{"formula": "RhIrCs4Br10", "sg": "I4/mmm", "xc": "BEEF-vdW", "remark": "doubtful: it includes the strain energy of another functional's geometry", "energy relative to the composition-weighted average of Cs2RhBr5 and Cs2IrBr5 in their P4/mmm forms [meV atom⁻¹]": -2.786}